First-principles data

Compound; Symmetry; Case; Theory; Remark; Result
orthorhombic W-Ru-Al compound WRuAl₂; Amm2, no. 38; in the unit cell of WRuIr₂; r2SCAN+SOC; -; calculated VBM–CBM gap 0.00 eV
hexagonal Sc-Au-Sn compound ScAu₄Sn; P6/mmm, no. 191; -; r2SCAN; -; formation energy -0.38 eV per atom
tetragonal SnGe₂SiS₈; P4̄, no. 81; -; PBEsol; without LO-TO splitting; highest phonon wavenumber at q = 0 (without LO–TO splitting) 528 cm^-1
rhombohedral magnesium platinum selenide MgPt₃Se₈; R3̄m, no. 166; -; r2SCAN+D3(BJ); -; N(E) within ~0.4 eV of EF 0.429 states/eV per atom
HfNbPtS6; P3m1; -; rVV10; -; volume 20.8 A^3/atom
tetragonal Mg-Hf-Zr compound MgHf₂Zr; P4mm, no. 99; -; r2SCAN; -; ρ(300 K) 50.2 μΩ·cm
hexagonal potassium cadmium mercury antimonide K₂CdHgSb₂; P6̄m2, no. 187; -; PET-MAD-S 1.6 (machine-learned potential); without LO-TO splitting; highest phonon wavenumber at q = 0 (without LO–TO splitting) 164 cm^-1
monoclinic Rb₂BiSbO₄; C2, no. 5; -; DSH; -; calculated VBM–CBM gap 4.21 eV